Ca2MnIr3 (space group R-3m), (01-12) surface, ending in half a plane of MnIr over Ca by r²SCAN -> work function 3.3 eV
ZnAlSbTe (space group R3m), Sb vacancy by r²SCAN+rVV10 with HSE06 band edges (remark: further charges may be stable) -> number of unpaired spins in charge state +3 0.00, number of unpaired spins in charge state +1 0.00, number of unpaired spins in charge state 0 1, number of unpaired spins in charge state -1 0.00, number of unpaired spins in charge state -3 0.00
orthorhombic Fe3 N2 (space group Pbcm) by r²SCAN -> closest Fe–N contact distance 1.79 angstrom
(010) triclinic C₂H₆K₃O₈P surface (space group P1̄), outermost layer O, subsurface K, from the bulk band edges by r²SCAN+rVV10 -> VBM depth below vacuum 6.4 eV
(010) orthorhombic Ir2 Mg2 Pt1 Y3 Zn1 surface (space group Amm2), outermost layer Y, subsurface Ir by r²SCAN -> work function 3.1 eV
(001) monoclinic Ba2 O5 Y2 surface (space group C2/m), outermost layer half a plane of O, subsurface Ba, from the bulk band edges by HSE06 -> VBM depth below vacuum 3.5 eV
TiO2, Al migration by the vacancy mechanism, rutile, on Ti's site, paired with a vacancy of Ti, charge -5 by RPA+ on r²SCAN's orbitals (remark: The guest and the vacancy have formal charges of one sign, so they may repel, and be kept together only by the definition; this method missed its lab check) -> 3D migration barrier 1.82 eV
SnP3 (space group R-3m), P and Sn on each other's sites, charge: 0 by r²SCAN -> total energy change on exchanging the positions of two nearby atoms 0.84 eV